DFT results

Crystal, Symmetry, System, Functional, Remark, net magnetic moment μ [μB per atom], observed
(100)-oriented Mn2CoNiP2 surface, No. 31, 5.1 Å slab, PBEsol, -, 1.01, -
(100)-oriented Co4Pt2Ni surface, No. 12, 12.7 Å slab, optB88-vdW, -, 1.20, -
(001)-oriented Fe2Co surface, No. 69, 18.1 Å slab, PBE, -, 2.32, -
ScFeCl6, R3, "sheet, 1 layer", rev-vdW-DF2, -, 0.62, -
AsVO4, No. 63, -, PBE, -, 0.33, -
NiO, Fm-3m, "(001) surface, 8.4 Å film", RPBE, not the ground state, 0.92, -
MnRuAs, No. 189, -, PBE+rVV10L, -, 1.33, saturation moment per atom 1.3 μB (Fe2P type)
NiAs-type CrSb, -, -, r2SCAN, -, 1.54, -
hcp Co, P63/mmc, "(0001) surface, 5.9 Å film", PBEsol, -, 1.62, -
(110)-oriented B2 NiMn surface, No. 221, 10.1 Å slab, PBEsol, -, 2.17, -
ordered EuSe0.25S0.75, No. 221, -, PBE, -, 3.50, -
FeCoPt6Ni4, No. 139, -, r2SCAN, -, 0.90, -